- CaCu5-type GdCu5, +2% biaxial strain in the (0001) plane, other dimensions held: MACE-MPA-0 (machine-learned potential) ⟨σ_∥⟩ (tension positive) 4.164 GPa
- Cs2Sn2Br3I3 (#47), +1.5% biaxial strain in the (001) plane, other dimensions held: DFT-LDA ⟨σ_∥⟩ (tension positive) 0.724 GPa
- Cd2Zn6S7Se (#156), -0.8% biaxial strain in the (0001) plane: DFT (PBEsol) (remark: doubtful) ⟨σ_∥⟩ (tension positive) -1.097 GPa
- trigonal GeSb4Te7, +2% biaxial strain in the (0001) plane, other dimensions held: rVV10 ⟨σ_∥⟩ (tension positive) 1.716 GPa
- Sc5In2N7 (#12), -2.25% biaxial strain in the (001) plane: r2SCAN meta-GGA ⟨σ_∥⟩ (tension positive) -11.01 GPa
- Sn3Ge2SiN8 (Pm), +2% biaxial strain in the (001) plane, other dimensions held: r2SCAN meta-GGA ⟨σ_∥⟩ (tension positive) 6.832 GPa
- ReMoO6 (P6/mmm), +1% biaxial strain in the (10-10) plane: DFT (PBEsol) ⟨σ_∥⟩ (tension positive) 4.575 GPa
- InGa3AlSb5 (#44), -1.2% biaxial strain in the (001) plane: PBE+D4 ⟨σ_∥⟩ (tension positive) -0.963 GPa
- Cu2BiSb (#187), -1% biaxial strain in the (0001) plane: DFT (PBE) (remark: doubtful) ⟨σ_∥⟩ (tension positive) -1.192 GPa
- Ba2ZrPbO6 (#123), +1.5% biaxial strain in the (001) plane: DFT (PBE) ⟨σ_∥⟩ (tension positive) 3.771 GPa
- Ga5BAs6 (#156), +3% biaxial strain in the (10-10) plane: DFT (PBEsol) ⟨σ_∥⟩ (tension positive) 4.274 GPa
- W3MoO12 (#99), +1.5% biaxial strain in the (001) plane: DFT (PBEsol) ⟨σ_∥⟩ (tension positive) 6.817 GPa
- LaCuOSe (#129), -1% biaxial strain in the (110) plane: DFT (PBE) (remark: doubtful) ⟨σ_∥⟩ (tension positive) -1.312 GPa
- Sn2Si3Ge5 (#119), +2.4% biaxial strain in the (001) plane: rSCAN ⟨σ_∥⟩ (tension positive) 2.861 GPa
- WMoO6 (#6), +3% biaxial strain in the (001) plane: rVV10 ⟨σ_∥⟩ (tension positive) 6.668 GPa
- NbZr3O8 (P-4m2), -1% biaxial strain in the (001) plane: DFT (PBEsol) ⟨σ_∥⟩ (tension positive) -6.001 GPa